Calculations on tetragonal GeO2 (uniaxial [110] strain of +1.6%) with r²SCAN yield an energy relative to the unstrained cell of 3.045 meV/atom and a uniaxial stress, positive in tension of 6.959 GPa.
Calculations on ZrNbMoPd (space group No. 216) with MACE-MPA-0 (machine-learned potential) yield a volume of 17.6 Å³ per atom.